1. rhombohedral Cu3AsSe3S [R3m, No. 160]: PET-MAD-S 1.6 (machine-learned potential) mean atomic volume 21 Å^3/atom
2. Ta2NbIr [Fm-3m]: r²SCAN+SOC mean atomic volume 17 Å^3/atom